Calculated properties

* tetragonal La2IrAgC [P4/mmm, #123]: r²SCAN resistivity times mean free path along worst axis 21.1 ×10⁻¹⁶ Ω m²
* orthorhombic Pd4ZnAl [Pnma, #62]: r²SCAN resistivity times mean free path along worst axis 15.4 ×10⁻¹⁶ Ω m²
* monoclinic La3Pd4Sn7 [C2/m, #12]: r²SCAN resistivity times mean free path along worst axis 27.9 ×10⁻¹⁶ Ω m²
* monoclinic Sc6Rh2O [P21/c, #14]: r²SCAN resistivity times mean free path along worst axis 49.9 ×10⁻¹⁶ Ω m², spin polarisation of current 1 %
* Pd5Ge [C2/m]: r²SCAN resistivity times mean free path along worst axis 14.2 ×10⁻¹⁶ Ω m²
* trigonal Li2ZrP2 [P-3m1, #164]: r²SCAN resistivity times mean free path along worst axis 858 ×10⁻¹⁶ Ω m²
* orthorhombic Sr4Rh [Fdd2, #43]: r²SCAN resistivity times mean free path along worst axis 46.1 ×10⁻¹⁶ Ω m²
* V5Mo4Cr2 [P-1]: r²SCAN resistivity times mean free path along worst axis 15.2 ×10⁻¹⁶ Ω m²
* tetragonal MgNi7Sb2 [I4/mmm, #139]: r²SCAN resistivity times mean free path along worst axis 13.1 ×10⁻¹⁶ Ω m², spin polarisation of current 10 %
* tetragonal SrMg4Rh2 [P42/mnm, #136]: r²SCAN resistivity times mean free path along worst axis 18.0 ×10⁻¹⁶ Ω m²
* monoclinic Sc2TiCo2 [C2/c, #15]: r²SCAN resistivity times mean free path along worst axis 23.5 ×10⁻¹⁶ Ω m²
* orthorhombic V5MnFe6 [Cmmm, #65]: r²SCAN resistivity times mean free path along worst axis 12.4 ×10⁻¹⁶ Ω m², spin polarisation of current 0.0 %